We ran HSE06 hybrid DFT on hexagonal SnAuBa in No. 194 (-0.75% (11-20) biaxial strain) and found that its mean atomic volume is 32.4 Å³/atom.
We ran r2SCAN+SOC on monoclinic BiLaRb$_2$Te$_2$S$_2$ in No. 10 and found that its mean atomic volume is 35.7 Å³/atom.
When tetragonal HgNa$_2$SiS$_4$ in No. 121 is calculated with r2SCAN meta-GGA, the mean atomic volume is 24.3 Å³/atom.
When Heusler SnRu$_2$Zr (-1% (001) biaxial strain) is calculated with GGA-PBEsol, the mean atomic volume is 16.2 Å³/atom.
When La2Se3 in R-3c is calculated with r2SCAN meta-GGA, the mean atomic volume is 33.6 Å³/atom.
We ran SCAN on tetragonal AgMoHf$_2$ in No. 123 and found that its mean atomic volume is 18.4 Å³/atom.
We ran PET-OMAD-S (machine-learned potential) on tetragonal Al$_3$Co$_2$Ag in No. 123 and found that its mean atomic volume is 12.8 Å³/atom.
We ran r2SCAN+rVV10 on tetragonal PdLaMgSi$_2$ in No. 119 and found that its mean atomic volume is 19.2 Å³/atom.